Simulation summary

With HSE06 on r2SCAN geometries, we obtain for an O atom (bonded to 1 Ga and 3 Zn; 3.38 Å from the defect) at interstitial H (charge +1; as a hydroxyl; nearest metals Zn at 2.4 Å, In at 2.7 Å, In at 2.9 Å, Zn at 2.9 Å and In at 2.9 Å) in am-InGaZnO4 (remark: such values missed their lab check; a learned potential made the glass; includes a lasting rearrangement of the glass) a ¹⁷O quadrupole coupling C_Q (eQV_zz/h) of 3.44 MHz.